Calculations on Co replacing Si (CoSi) in 4H-carborundum (4H, Si(h) site, charge state -2, 3 unpaired electrons) with r2SCAN + T-matrix (remark: not checked against measurements; the defect's scattering is probably a little low; a weak resonance can come from the cell's size; leaves out scattering by the defect's spin or reorientation) yield a resonant phonon-scattering frequency of 5.8 THz.